{"compound": "wurtzite GaN with Zn on 8.33% of the cation sites and Si on 8.33% of the cation sites", "system": "(0001) film at +2% biaxial strain, one quasi-random Ga40Zn4Si4N48 cell", "method": "DFT-PBEsol", "remark": "not checked against measurements", "longitudinal sound speed along c at open circuit [km/s]": 7.74}
{"compound": "Al3Zr", "space_group": "Pm-3m", "system": "interstitial Al", "method": "DFT-r2SCAN", "remark": "not checked against measurements", "effective formation energy (stoichiometric crystal at 300 °C) [eV]": 3.38}
{"compound": "F atom elimination from SiF3I upon gas-phase electron capture to leave the SiF2I⁻ anion", "method": "B2GP-PLYP-D3(BJ)//ωB97X-D3(BJ)", "remark": "not checked against measurements", "thermochemical threshold energy at 0 K [eV]": 3.86}
{"compound": "Be,O-codoped wurtzite Al0.67Sc0.33N with 8.33% of the cation sites occupied by Be and 8.33% of the anion sites by O", "system": "zero external stress, random alloy modelled by one Al28Sc16Be4N44O4 SQS", "method": "HSE06 on r2SCAN+rVV10 geometries", "remark": "this method missed its lab check", "calculated band gap (counting any defect levels) [eV]": 4.22}
{"compound": "bare NiSi(010), in the setting Pnma, whose b is the shortest axis", "system": "surface Si atom (bonded to 4 Ni and Si, and to B of the adsorbate; 0.1 Å above the adsorbate-free surface's top heavy atom) beside reacted BF3 (split into BF2 (on Si) and F (on Si)), coverage 0.89 per nm²", "method": "PBEsol ΔSCF on r2SCAN+rVV10 geometries", "remark": "its lab check passed, but had no case like this; the thin slab distorts; the surface is metastable, as it has a lower form; other products may be lower", "core-level Si 2p3/2 binding energy (from the Fermi level, calibrated to one measured line) [eV]": 99.18, "core-level Si 2p3/2 binding-energy shift (relative to the substrate's own line) [eV]": -0.59}
{"compound": "bixbyite In2O3", "space_group": "Ia-3", "system": "interstitial O next to interstitial O, in its lowest form at each charge", "method": "DFT-HSE06", "remark": "the pair may not be bound; not checked against measurements", "relaxation volume (charge +2, Fermi level at the valence band top) [Å³]": 18.2, "relaxation volume (charge +2, Fermi level at the conduction band bottom) [Å³]": 30.1, "slope of the formation energy with tensile biaxial strain in the (001) plane (charge +2, Fermi level at the valence band top, minimum over orientations) [meV/%]": -250, "slope of the formation energy with tensile biaxial strain in the (001) plane (charge +2, Fermi level at the valence band top, maximum over orientations) [meV/%]": -115, "slope of the formation energy with tensile strain under uniaxial stress along [110] (charge +2, Fermi level at the valence band top, minimum over orientations) [meV/%]": -129, "slope of the formation energy with tensile strain under uniaxial stress along [110] (charge +2, Fermi level at the valence band top, maximum over orientations) [meV/%]": -7}
{"compound": "thiophene adsorbed on hydroxylated monoclinic HfO2(-111), with 2.3 terminal OH and 2.3 bridging OH per nm²", "system": "coverage 0.76 per nm², intact", "method": "r2SCAN+rVV10", "shortest bond from adsorbate S to surface Hf [Å]": 2.92, "largest change in S-C bond length on adsorption [Å]": 0.015}
{"compound": "SnF4(001)", "system": "ligand transfer F* + SiCl4 → Cl* + SiFCl3, which hands Cl to a top Sn atom (originally bonded to 6 F), 1.65 nm² cell", "method": "HSE06-D3(BJ)//r2SCAN+rVV10", "remark": "not checked against measurements", "adsorption energy before reaction (negative if bound) [eV]": -0.33, "reaction energy (from the separated reactants to the separated products) [eV]": -0.86, "reaction energy (from the separated reactants to the adsorbed products, before desorption) [eV]": -1.26, "desorption energy of the gaseous product [eV]": 0.40}
{"compound": "Sc-doped wurtzite GaN with Sc on 50% of cation sites", "system": "(0001) film, εxx = εyy = -2%, single SQS cell (Ga24Sc24N48), single ferroelectric domain", "method": "r2SCAN+rVV10", "remark": "this method missed its lab check", "piezoelectric constant d33,f of a clamped film (along its normal) [pm/V]": 8.81}
{"compound": "H3O⁺-assisted cleavage of the Si–O bond by HF in water for the Si(OSiH3)3-OH cluster model of SiO2", "system": "1 M pre-complexed etchant, +3 explicit H2O, associative route", "method": "PBE0-D3(BJ)/SMD//B3LYP-D4", "remark": "this method missed its lab check", "Gibbs energy of the reactant complex relative to the separated reactants (25 °C) [kJ/mol]": 19.8, "Gibbs energy of the first transition state relative to the separated reactants (Si-F forms and 2 H transfers, 25 °C) [kJ/mol]": 77.3, "Gibbs energy of the first intermediate relative to the separated reactants (adduct, 25 °C) [kJ/mol]": 55.7, "Gibbs energy of the second intermediate relative to the separated reactants (adduct, 25 °C) [kJ/mol]": 42.0, "Gibbs energy of the third transition state relative to the separated reactants (Si-O breaks, 25 °C) [kJ/mol]": 50.4, "Gibbs energy of the product complex relative to the separated reactants (25 °C) [kJ/mol]": 10.2}
{"compound": "amorphous multicomponent oxide with In, Ga and Zn cations in a mole ratio of 2:1:2", "system": "In atom (with a share of the trapped electrons; neighbours O at 2.16, 2.18, 2.35, 2.46 and 2.47 Å; nearest metal In at 2.81 Å; 4.37 Å from the defect) at interstitial H (charge -1; as a hydroxyl; nearest metals Ga at 2.3 Å, In at 2.4 Å, Zn at 2.7 Å, In at 2.7 Å and Zn at 2.8 Å)", "method": "LAK on r2SCAN geometries", "remark": "such values missed their lab check, which had only other elements; a learned potential made the glass; it may ionize in a larger cell; metals trap two of the electrons, and in HSE06 such forms are almost never as stable as charge +1", "quadrupole coupling C_Q of ¹¹⁵In [MHz]": -350, "field-gradient asymmetry η": 0.47}
{"compound": "Σ5 (310)[001] symmetric tilt grain boundary in bcc V", "method": "r2SCAN + Landauer transport", "remark": "this method missed its lab check; may be that of a magnetically ordered state, which other functionals don't give; may not be converged; its magnetic state is unsure", "specific resistance of one spin channel alone (spin up) [fΩ m²]": 1.41, "specific resistance of one spin channel alone (spin down) [fΩ m²]": 1.44}
{"compound": "non-crystalline InGaZnO4", "system": "In atom (neighbours O at 2.05, 2.07, 2.14, 2.15 and 2.27 Å; nearest metal Ga at 3.04 Å; 5.32 Å from the defect) at an O vacancy (charge +1; the missing O was bonded to 2 In and 1 Ga; nearest metals In at 1.9 Å, In at 2.0 Å, Ga at 2.6 Å, Ga at 2.7 Å and In at 3.5 Å)", "method": "LAK on r2SCAN geometries", "remark": "a learned potential made the glass", "net s spin on the atom (in its PAW sphere) [electrons]": 0.004, "net p spin on the atom (in its PAW sphere) [electrons]": 0.004, "net d spin on the atom (in its PAW sphere) [electrons]": 0.001}
{"compound": "amorphous In-Zn oxide (In:Zn = 1:1)", "system": "O atom (bonded to 1 In and 3 Zn; 3.78 Å from the defect) at an O vacancy holding two H (charge +2; as one H on metal and a hydroxyl; the missing O was bonded to 4 In; nearest metals In at 1.9 Å, In at 2.2 Å, In at 2.3 Å, In at 2.3 Å and Zn at 3.5 Å)", "method": "HSE06 on r2SCAN geometries", "remark": "such values missed their lab check; a learned potential made the glass", "quadrupole coupling C_Q of ¹⁷O [MHz]": 3.52}
{"compound": "substitutional N on the O site in the Ti3AlC(001)/m-HfO2(001)/Ti3AlC(001) metal–insulator–metal stack", "system": "mixed Hf/Ti site (2 Hf, 1 Ti), 1.7 Å from the electrode's outermost plane at interface 1, 7.5×10¹³ cm⁻²", "method": "LAK", "remark": "one site in one model; the defect moves or rebonds away from this site; only its sign was checked against measurements", "shift of the electron barrier (positive if the effective work function rises) [eV]": 0.13}
{"compound": "double-layer α-In2Se3 with an AcBbA lower layer (4-fold side up) and a BcCaB upper layer (4-fold side down)", "system": "stacking listed bottom to top, anions in uppercase, under an out-of-plane electric field D/ε0, positive pointing up, fixed atomic positions, step = top minus bottom vacuum potential, excluding the drop of the applied field itself", "method": "DFT (LDA)", "remark": "not checked against measurements", "electrostatic potential step at 2 V/nm [mV]": 3400.0}
{"compound": "gaseous GeH3(CF3)", "system": "name: (trifluoromethyl)germane", "method": "ωB97M-V//ωB97X-D3(BJ)", "remark": "the ion is at best metastable", "share of the extra electron's orbital in the relaxed anion that lies outside the free atoms' occupied shells [%]": 7, "root-mean-square radius of the extra electron's orbital in the relaxed anion [Å]": 2.1}
{"compound": "zinc-blende GeSi", "space_group": "F-43m", "system": "Re on Si's site, ordered model, charge -1, no free-carrier scattering, 1e20 defects/cm³", "method": "r2SCAN + T-matrix and Boltzmann transport", "remark": "this method missed its lab check on dopants that give free carriers; the real, disordered material conducts heat much less well", "mean phonon-defect scattering rate from the mass change alone (0.5 THz) [ns⁻¹]": 0.049, "mean phonon-defect scattering rate from the mass change alone (1 THz) [ns⁻¹]": 1.1, "mean phonon-defect scattering rate from the mass change alone (1.5 THz) [ns⁻¹]": 11, "mean phonon-defect scattering rate from the mass change alone (2 THz) [ns⁻¹]": 150, "mean phonon-defect scattering rate from the mass change alone (3 THz) [ns⁻¹]": 56, "mean phonon-defect scattering rate from the mass change alone (4 THz) [ns⁻¹]": 37}
{"compound": "HfO2 (polar orthorhombic Pca2₁) doped with Ba on 3.12% of the cation sublattice and charge-balanced by vacancies on 1.56% of O sites", "system": "(111) film with εxx = εyy = +3% in the film plane, one quasirandom Hf31BaO63 supercell, monodomain, index 1 for the long axis, index 3 for the polarization direction relative to fluorite", "method": "r2SCAN+rVV10", "remark": "not checked against measurements", "elastic constant C11 [GPa]": 172, "elastic constant C22 [GPa]": 337, "elastic constant C33 [GPa]": 336, "elastic constant C23 [GPa]": 85, "elastic constant C13 [GPa]": 17, "elastic constant C12 [GPa]": 49}
{"compound": "bare (0001) face of ruthenium", "system": "reaction Ru(cymene)(chd) → Ru(cymene)* + chd* (Ru(cymene)(chd) = (1,3-cyclohexadiene)(p-cymene)ruthenium) at a full inhibitor layer of acetylacetone (enol) (bound by Hacac → C5H7O2* + ½ H2; 2.5 per nm²), 1.57 nm² surface unit cell, gas-phase pressure of 10 Pa", "method": "transition-state theory on rev-vdW-DF2//r2SCAN+rVV10", "remark": "not checked against measurements; from a constrained structure, not a true saddle; its electronic state is in doubt; the final products' energy is unknown; the inhibitors move aside, over an unknown barrier; with estimated vibrations", "log10 of the net rate per site in s⁻¹, ignoring competing reactions (150 °C)": -35.9, "log10 of the net rate per site in s⁻¹, ignoring competing reactions (250 °C)": -29.6, "log10 of the net rate per site in s⁻¹, ignoring competing reactions (350 °C)": -25.3}
{"compound": "reaction Ir(cod)(Cp)* → Ir(cod)* + (Cp)* on Ir(111)", "system": "cod: 1,5-cyclooctadiene", "method": "rev-vdW-DF2", "remark": "this method puts whole depositions too far uphill", "reaction energy (each species adsorbed separately) [eV]": -2.90}
{"compound": "slab model of the tetragonal ZrO2 (101) surface (P42/nmc, free-standing, 5 cation layers)", "system": "Miller indices referred to a 3.6 × 3.6 × 5.2 Å cell, 1 H2O adsorbed per 45 Å² surface cell on each side", "method": "LDA on r2SCAN+rVV10 geometries", "remark": "the same calculation in r2SCAN+rVV10 missed its lab check", "surface energy (mean of both faces, relative to the crystal and free H2O at 0 K) [J/m2]": 0.73, "energy change from the bare film (per H2O taken up, negative if favorable) [eV]": -1.932}
{"compound": "Cu interstitial in a-CaMgSi2O6", "system": "q = +1, mean over supercells", "method": "HSE06 on r2SCAN geometries", "remark": "not checked against measurements; a learned potential made the glass", "barrier to migrate 10 Å from its lowest site [eV]": 1.45}
{"compound": "amorphous multicomponent oxide with In, Ga and Zn cations in a mole ratio of 1:4:1", "system": "Ga atom (neighbours O at 1.83, 1.84, 1.87 and 1.90 Å; nearest metal Ga at 2.87 Å; 2.75 Å from the defect) at interstitial H (charge +1; as a hydroxyl; nearest metals Ga at 2.5 Å, In at 2.7 Å, Ga at 2.8 Å, In at 3.1 Å and Ga at 3.2 Å)", "method": "DFT-r2SCAN", "remark": "not checked against measurements; a learned potential made the glass; without the cell's charged background, about 0.2 eV higher per unit of positive charge; with the core hole its sign may differ", "initial-state Ga 1s binding-energy shift (relative to its element's mean in the defect-free film) [eV]": 0.08, "initial-state Ga 1s binding-energy shift (relative to the same atom without the defect) [eV]": 0.45}